compound, space group, method, result
BaRh4Si4, "I4/m, No. 87", DFT (r2SCAN), mean Bader charge (Ba) 1.32 e; mean Bader charge (Rh) -1.22 e; mean Bader charge (Si) 0.89 e
Co2SiP, "P21/c, No. 14", DFT (r2SCAN), mean Bader charge (Co) -0.16 e; mean Bader charge (Si) 0.60 e; mean Bader charge (P) -0.29 e
Ti4CuAg, "P4/mmm, No. 123", DFT (r2SCAN), mean Bader charge (Cu) -1.20 e; mean Bader charge (Ag) -1.01 e
Ra5GeBr5, "C2/m, No. 12", r²SCAN+rVV10, mean Bader charge (Ra) 1.35 e; mean Bader charge (Ge) -2.26 e; mean Bader charge (Br) -0.90 e
C16H16O4S, P-1, r²SCAN+rVV10, mean Bader charge (C) 0.07 e; mean Bader charge (H) 0.10 e; mean Bader charge (O) -1.31 e; mean Bader charge (S) 2.59 e
Zr2PtSi, "Amm2, No. 38", DFT (r2SCAN), mean Bader charge (Zr) 1.61 e; mean Bader charge (Pt) -2.11 e; mean Bader charge (Si) -1.10 e
KSrFeCmO6, "F-43m, No. 216", r²SCAN+U, mean Bader charge (K) 0.83 e; mean Bader charge (Sr) 1.66 e; mean Bader charge (Fe) 1.98 e; mean Bader charge (Cm) 2.35 e; mean Bader charge (O) -1.14 e
Ga2Sn2S5, Pna21, DFT (r2SCAN), mean Bader charge (Ga) 1.31 e; mean Bader charge (Sn) 1.07 e; mean Bader charge (S) -0.95 e
MnPd14In, "P4/mmm, No. 123", DFT (r2SCAN), mean Bader charge (Mn) 0.98 e; mean Bader charge (Pd) -0.13 e; mean Bader charge (In) 0.89 e
RaNpO3, "Imma, No. 74", r²SCAN+U, mean Bader charge (Ra) 1.61 e; mean Bader charge (Np) 2.46 e; mean Bader charge (O) -1.36 e
Cs4AsBr, "C2/c, No. 15", r²SCAN+rVV10, mean Bader charge (Cs) 0.67 e; mean Bader charge (As) -1.85 e; mean Bader charge (Br) -0.84 e
Li2MgIn, "Fm-3m, No. 225", DFT (r2SCAN), mean Bader charge (Li) 0.83 e; mean Bader charge (Mg) 0.99 e; mean Bader charge (In) -2.66 e